Computed values

According to r2SCAN, TaTiN2 [Cmc21] (using the TaWN2 cell parameters) has a resistivity at 300 K of 44.2 μΩ cm.